Computed values

According to DFT (PBEsol), eta-Ti3N2 (space group R-3m) has a minimum optical phonon frequency ω_min at the Γ point (imaginary modes negative) of 139.8 cm-1.
At the HSE06 hybrid DFT level, Cs2HgSiSe4 (space group I-4) shows a minimum optical phonon frequency ω_min at the Γ point (imaginary modes negative) of 18.42 cm-1.
According to HISS, Be4CdTe5 (space group I-4m2) has a minimum optical phonon frequency ω_min at the Γ point (imaginary modes negative) of 44.43 cm-1.
At the MACE-MPA-0 (machine-learned potential) level, InAsO4 (indium orthoarsenate) (space group No. 63) shows a minimum optical phonon frequency ω_min at the Γ point (imaginary modes negative) of 86.98 cm-1.